r²SCAN+rVV10 predicts that Bi4Sb3As (R3m, no. 160) (remark: doubtful: it includes the strain energy of another functional's geometry) has an energy of mixing ΔE_mix (reference states: BiSb and BiAs, both in space group R3m) of 16.00 meV per atom.